Q: What does r²SCAN give for the Σ83 [1-10](119) symmetric tilt GB in FCC Ag (remark: not checked against measurements; a lower structure may exist; may depend on the cell's size)?
A: The work of separation relative to the crystal's relaxed free surfaces is 1.67 J m-2.

Q: What does r²SCAN give for the Σ27 (552)[1-10] symmetric tilt grain boundary in bcc Ta (remark: not checked against measurements; may depend on the cell's size)?
A: The work of separation relative to the crystal's relaxed free surfaces is 4.31 J m-2.

Q: What does r²SCAN give for the Σ39 (752)[-111] symmetric tilt grain boundary in fcc Al (remark: not checked against measurements)?
A: The work of separation relative to the crystal's relaxed free surfaces is 1.56 J m-2 and the bulk work of separation W<sub>sep</sub> for the same planes as the GB is 2.22 J m-2.

Task: estimate the r²SCAN result for the bcc W Σ3[1-10](33-2)/(-1 -1 14) ATGB (remark: not checked against measurements).
Answer: work of separation relative to the crystal's relaxed free surfaces 6.49 J m-2 and bulk work of separation W<sub>sep</sub> for the same planes as the GB 8.17 J m-2